{"formula": "CaAl2Si2-type BaCd2As2", "sg": "P-3m1", "case": "Cd vacancy, in the growth that favours it most", "xc": "r2SCAN+rVV10 with HSE06 band edges", "energy of defect formation with the Fermi level at the gap centre [eV]": 1.02}
{"formula": "AgBaTeF", "sg": "No. 129", "case": "point defect Vac_{Ag}, in the growth that favours it most", "xc": "r2SCAN+rVV10 with HSE06 band edges", "energy of defect formation with the Fermi level at the gap centre [eV]": -0.49}